DFT results

We ran r²SCAN on tetragonal ordered Sc0.2Ga0.8N (I-4m2) and found that its formation energy is -0.85 eV/atom.